| formula | space group | functional | longitudinal speed of sound in a polycrystal [km/s] | transverse speed of sound in a polycrystal [km/s] | elastic Debye temperature [K] | experiment |
|---|---|---|---|---|---|---|
| Cr3Si-type Nb3Pt | - | PET-OMAD-S (machine-learned potential) | 5.061 | 2.547 | 331.4 | - |
| gallium phosphide | - | DFT-PBE | 6.053 | 3.601 | 431.4 | longitudinal speed of sound = 6.33 km/s, transverse speed of sound = 3.75 km/s, Debye temperature = 446 K (300 K) |
| orthorhombic K2NaAlAsP | Ima2 | DFT-PBE | 4.227 | 2.517 | 276.8 | - |
| cubic ordered LiAl0.75Ga0.25C | P-43m | DFT-PBEsol | 9.893 | 6.501 | 989.9 | - |